{"compound": "Al", "space_group": "Fm-3m, #225", "system": "cleavage fracture along a (111) sheet of C_i defects, Γ_C = 3.63 nm⁻² (1 per 4 primitive 2D cells), cell charge q = 0, cleaved between atomic planes spaced by 2.30 Å", "method": "DFT (r2SCAN)", "remark": "not checked against measurements", "relaxed ΔW_sep per C atom (bulk-to-surface E_seg, negative if embrittling) [eV]": -0.19, "relative change in relaxed work of separation with respect to the pure crystal [%]": -6.0, "relaxed work of separation W_sep (both surfaces combined) [J/m2]": 1.777}